Calculations on the band of the bend of SiH bonded to three Ge (one mode per cell) on Si0.5Ge0.5(100)-(2×1), with one H on each dimer atom (1.2 nm² cell) with r2SCAN+rVV10 (remark: not checked against measurements; this method's intensities are noisy on Si and Ge, and weak ones by twofold or more; one random arrangement of the alloy) yield an out-of-plane IR intensity per cell of 0.0 km/mol.